First-principles data

r2SCAN meta-GGA predicts that Cu12Ga3Al (space group P4/mmm) has a volume-normalized absorption cross section of a small nanosphere in water (400–700 nm) of 24 μm²/μm³ and a volume-normalized absorption cross section of a small nanosphere in water (700–1350 nm) of 1.6 μm²/μm³.